r2SCAN+rVV10 with HSE06 band edges gives the Ru(10-10)/tetragonal PbTiO3(100) interface (remark: this method failed a lab check: a barrier's change between two metals on one substrate) an electron barrier of 0.87 eV and a hole barrier of 1.99 eV.

r2SCAN+rVV10 predicts that NiAl(110) on TiB(101) (FeB structure) has a work of separation of 3.05 J/m², a work of adhesion (at most twice the metal's surface energy) of 3.05 J/m², a contact angle of 58 degrees and a spacing of 1.57 Å.

r2SCAN+rVV10 predicts that TaBO4(100) covered by AlInN2(010) [wurtzite (10-10)] has a work of separation of 1.02 J/m², a shortest distance across of 1.94 Å and an interface dipole of -1.16 eV.

r2SCAN+rVV10 gives Fd-3m LaRu2(110) on Fm-3m HgF2(110) (remark: this method failed a lab check: work of separation) a work of separation of 4.02 J/m².

r2SCAN+rVV10 predicts that Ta(110)/LiYF4(101) (remark: this method failed a lab check: a work of adhesion's change between two substrates) has a work of separation of 0.67 J/m², a work of adhesion (at most twice the metal's surface energy) of 0.67 J/m² and a contact angle of 140 degrees.

r2SCAN+rVV10 gives R-3m KPrO2(10-14) on I-43d Sc4C3(100) a work of separation of 1.06 J/m², a shortest distance across of 2.10 Å and an interface dipole of -2.61 eV.

r2SCAN+rVV10 with HSE06 band edges gives BiFeO3(11-20)/BaB2Se6(001) a valence offset (film less substrate) of -1.29 eV and a conduction offset (film less substrate) of -0.50 eV.

r2SCAN with HSE06 band edges predicts that Mg2Y on Cd2SeTe(001) (remark: this method failed its lab check) has an electron barrier of -0.08 eV and a hole barrier of 1.17 eV.

r2SCAN+rVV10 gives Pm-3n V3Sb(100) on Fm-3m CdO(100) a shortest distance across of 1.81 Å and an interface dipole of 0.03 eV.

dielectric-dependent PBE0 gives the amorphous Tb0.7Ba0.3O0.98N0.25/4H-SiC heterojunction (remark: a learned potential made the glass; 4f levels left out) a calculated insulator gap of 3.174 eV.

r2SCAN+rVV10 predicts that SnSe2(0001) covered by Ta2Si(112) (remark: this method failed a lab check: work of separation) has a work of separation of 2.97 J/m².

r2SCAN+rVV10 with HSE06 band edges gives Pt(001)/BaWO4(001) an electron barrier of 2.67 eV.

r2SCAN+rVV10 predicts that ThSiO4(100) covered by KO(110) has a work of separation of 1.33 J/m², a shortest distance across of 2.27 Å and an interface dipole of -3.22 eV.

r2SCAN+rVV10 with HSE06 band edges predicts that the PdCoO2(01-15)/LaOF(101) interface (remark: this method failed a lab check: a barrier's change between two metals on one substrate) has an electron barrier of 4.67 eV and a hole barrier of 1.72 eV.

hybrid DFT (HSE06) predicts that the Si0.5Ge0.5-on-Si(111) heterojunction (remark: the alloy is an ordered stand-in) has a valence band offset (Si0.5Ge0.5 less Si) of 0.45 eV and a conduction band offset (Si0.5Ge0.5 less Si) of 0.04 eV.

r2SCAN+rVV10 predicts that NiAl(110) covered by monoclinic Al2O3(100) (remark: this method missed its lab check) has an electronic permittivity of the film along the normal of 3.02.